Simulation summary

When a sheet of Sc4SeTe4S is calculated with GGA-PBE (remark: doubtful: the cell and its end members may not have kept one structure), the mixing enthalpy ΔH_mix with respect to Sc4SeTe5 and Sc4SeS5 in the same 2D structure is 13.85 meV per atom.
When a 2D form of Sc4SeTeS4 is calculated with r²SCAN (remark: doubtful: it includes the strain energy of another functional's geometry), the mixing enthalpy ΔH_mix with respect to Sc4SeTe5 and Sc4SeS5 in the same 2D structure is 45.74 meV per atom.